First-principles data

- MoS2 (2H polytype, P63/mmc) containing 7.7×10²⁰ Zr atoms per cm³ on 4.17% of its Mo lattice sites, periodically doped bulk layered solid, neutral dopants, cell held at the pristine r2SCAN+rVV10 size and shape, no spin-orbit interaction: TASK on r²SCAN+rVV10 geometries (remark: not checked against measurements; its carriers just fill a band of the ordered array, and might be free in a random alloy) shift of the lowest VBM sublevel (doped − undoped) -0.684 eV, spectral weight w of the lowest-lying state split from the VB edge 11 %, shift of the second-lowest VBM sublevel (doped − undoped) 0.136 eV, spectral weight carried by the second-lowest component of the split valence band maximum 86 %
- GaN (P63mc) at a doping level of 2.7×10²¹ cm⁻³ (6.25% substitution of N by F), neutral dopant superlattice, lattice fixed at the undoped r2SCAN value, C_s site, without SOC: r²SCAN (remark: not checked against measurements; another form is close in energy, and other methods may prefer it) shift of the lowest VBM sublevel (doped − undoped) -0.163 eV, spectral weight w of the lowest-lying state split from the VB edge 36 %, shift of the second-lowest VBM sublevel (doped − undoped) -0.108 eV, spectral weight carried by the second-lowest component of the split valence band maximum 43 %